Calculated properties

[r2SCAN] cubic CdTi2S4 [Fd-3m]: density = 3.90 g/cm³, energy above competing phases = 57 meV/atom, cohesive energy = 4.53 eV/atom, states at Fermi level = 0.62 per eV per atom
[r2SCAN+rVV10] orthorhombic Bi2Zn2Mn3In4Te8 [Pmm2]: density = 5.78 g/cm³, energy above competing phases = 64 meV/atom, cohesive energy = 2.98 eV/atom
[optB86b-vdW] rhombohedral Bi2Te3: density = 7.66 g/cm³, energy above competing phases = -55 meV/atom; vs experimental value: density = 7.65 g/cm³ (tellurobismuthite)
[r2SCAN+rVV10] monoclinic BNO4 [Cc]: density = 2.12 g/cm³, energy above competing phases = 35 meV/atom, cohesive energy = 4.91 eV/atom
[r2SCAN+rVV10] trigonal ordered MoTe1.5Se0.5 [P3m1]: density = 7.44 g/cm³, energy above competing phases = 21 meV/atom, cohesive energy = 4.10 eV/atom
[r2SCAN] tetragonal MnPd2Al6 [I4/mmm]: density = 4.60 g/cm³, energy above competing phases = 156 meV/atom, cohesive energy = 4.05 eV/atom, states at Fermi level = 0.43 per eV per atom
[r2SCAN] Nb4B [P4/nbm]: density = 7.79 g/cm³, energy above competing phases = 312 meV/atom, cohesive energy = 6.43 eV/atom, states at Fermi level = 1.04 per eV per atom
[r2SCAN] CsAg(NO3)F [P-6m2]: density = 4.31 g/cm³, energy above competing phases = 42 meV/atom, cohesive energy = 3.59 eV/atom
[PBEsol] hexagonal Sc2Co3Si [P63/mmc]: density = 6.24 g/cm³, energy above competing phases = -28 meV/atom, states at Fermi level = 0.76 per eV per atom
[r2SCAN+rVV10] K4FeTe3 [P213]: density = 3.27 g/cm³, energy above competing phases = 48 meV/atom, cohesive energy = 2.95 eV/atom
[r2SCAN+rVV10] cubic Cs2TlSb [Fm-3m]: density = 5.66 g/cm³, energy above competing phases = 247 meV/atom, cohesive energy = 1.92 eV/atom
[r2SCAN+U] orthorhombic Ca4NiO5 [Pmn21]: density = 3.89 g/cm³, energy above competing phases = 53 meV/atom